Calculated properties

When Pt1 S1 Se3 Zr1 [P3m1] is calculated with rVV10, the atomic volume is 23.5 Å^3/atom.
When francium magnesium iodide (FrMgI3) [P63/mmc] is calculated with OFR2, the reciprocal of the direction-averaged inverse hole effective mass is 0.971 m0.
We ran DFT (PBEsol) on platinum germanide (PtGe2) [Pnnm] (+3.6% uniaxial strain along [001]) (remark: without LO-TO splitting) and found that its highest-frequency Γ mode without LO–TO splitting is 245 1/cm.
When Ag6 As1 P1 S8 [Pm] (-2.4% uniaxial strain along [100], other dimensions held) is calculated with HSE06 hybrid DFT, the calculated E_g is 1.89 eV.
When copper silver cobalt bromide (CuAgCoBr4) [I-4] is calculated with DFT (PBEsol), the magnetic moment per atom is 0.43 μB/atom.
When hafnium gallium antimonide (Hf2GaSb3) [P-4m2] (at 4.5 GPa) is calculated with DFT (PBEsol), the density of states N(E) averaged over approximately E_F ± 0.2 eV is 0.347 states/eV per atom.
When SrZn2Cl2F4 [Cm] is calculated with r2SCAN meta-GGA, the formation energy is -2.65 eV atom⁻¹.
When Br2 I2 La1 O4 Y3 [I4mm] is calculated with HSE06+D3(BJ), the reciprocal of the direction-averaged inverse hole effective mass is 0.789 m0, the Voigt–Reuss–Hill shear modulus is 30.79 GPa, the modulus of elasticity (Hill average) is 74.71 GPa, the highest phonon frequency at q = 0 for the cell used in the calculation is 603.5 1/cm, the mixing enthalpy with respect to P4mm Y2O2BrI and P4mm La2O2BrI is 5.795 meV atom⁻¹ and the Poisson's ratio ν_H in the Hill approximation is 0.213.
When At1 Cl1 H8 N2 [F-43m] is calculated with rVV10, the atomic volume is 12.0 Å^3/atom.
When Pt2NiGa intermetallic [P4/mmm] is calculated with DFT-LDA, the density of states N(E) averaged over approximately E_F ± 0.2 eV is 0.921 states/eV per atom, the average Fermi velocity is 2.813 10⁵ m/s and the highest spin moment of any atom is 0.001 μ_B.
We ran DFT (PBEsol) on Ba1 Hf1 K2 S1 Se3 [P1] (remark: without LO-TO splitting) and found that its highest-frequency Γ mode without LO–TO splitting is 358 1/cm.
We ran r2SCAN meta-GGA on lanthanum yttrium oxide (LaYO4) [P1] and found that its formation energy is -3.11 eV atom⁻¹.
We ran HSEsol on Hf2Zr4Ni5Ru intermetallic [I4mm] (remark: doubtful: the cell and its end members may not have kept one structure) and found that its mixing enthalpy with respect to P4/mmm HfZr2Ru3 and P4/mmm HfZr2Ni3 is 14.73 meV atom⁻¹.
We ran HSE06 hybrid DFT on SrNb2Si2C [P4/mmm] and found that its B_0 is 140 GPa.
We ran DFT-LDA on CoPt2Ni [P4/mmm] and found that its atomic volume is 12.6 Å^3/atom.
We ran HSEsol on PtNiGeSi [Pmm2] (at 5 GPa) and found that its calculated E_g is 0.00 eV.
When Zn3Al5 intermetallic [Cmmm] is calculated with PET-OMAD-S (machine-learned potential) (remark: without LO-TO splitting), the highest-frequency Γ mode without LO–TO splitting is 298 1/cm.
We ran PET-OMat-S (machine-learned potential) on niobium palladium silicide (Nb2PdSi2) [Immm] (+1.5% uniaxial strain along [100]) (remark: without LO-TO splitting) and found that its highest-frequency Γ mode without LO–TO splitting is 461 1/cm.
When BaCaMg intermetallic [I4mm] is calculated with DFT (PBEsol), the density of states N(E) averaged over approximately E_F ± 0.2 eV is 1.067 states/eV per atom, the average Fermi velocity is 3.246 10⁵ m/s, the Voigt–Reuss–Hill shear modulus is 10.30 GPa, the modulus of elasticity (Hill average) is 25.74 GPa, the elastic constant C11 is 25.19 GPa and the elastic constant C12 is 11.01 GPa.
When Al4N2PAs [P3m1] is calculated with DFT (PBEsol), the calculated E_g is 0.00 eV.
We ran HSE06+D3(BJ) on ordered InSe0.5S0.5 [P2/m] and found that its average electron effective mass is 0.14 m0.
We ran HSE06+D3 on HfPtSSe3 [P3m1] (+4.5% biaxial strain in the (0001) plane) and found that its calculated E_g is 0.89 eV.
We ran PBEsol0 on PdSnSe4 [C2/m] and found that its calculated E_g is 0.86 eV.
When MgCu intermetallic [P4/mmm] (on the lattice of MgNi) is calculated with r2SCAN meta-GGA, the ⟨d_NN⟩ is 2.613 angstrom and the average distance from the Cu site to its 14 nearest neighbors is 2.785 angstrom.
We ran EAM (force field) on Zr2Mo [P-3m1] and found that its atomic volume is 20.0 Å^3/atom.
We ran DFT (PBEsol) on Ca4Pd4ZnAg intermetallic [C2/m] and found that its density of states N(E) averaged over approximately E_F ± 0.2 eV is 0.385 states/eV per atom.
We ran AM05 on TiAl3Co4 intermetallic [Im-3m] and found that its density of states N(E) averaged over approximately E_F ± 0.4 eV is 0.615 states/eV per atom.
We ran DFT (PBEsol) on MgTlBi intermetallic [F-43m] and found that its average electron effective mass is 0.16 m0.
We ran r2SCAN+SOC on PdAu3 intermetallic [I4/mmm] and found that its atomic volume is 16.7 Å^3/atom.
When AgCu2Sn intermetallic [Ama2] is calculated with DFT (PBEsol), the atomic volume is 15.4 Å^3/atom.
We ran r2SCAN0 on ordered Mg0.5Zn0.5S0.5Se0.5 [P-4m2] (+2% biaxial strain in the (001) plane) and found that its calculated minimum direct band gap is 4.139 eV.
We ran OFR2 on Cs2OsO2F4 [C2/m] (+1.2% uniaxial strain along [001]) and found that its atomic volume is 18.2 Å^3/atom.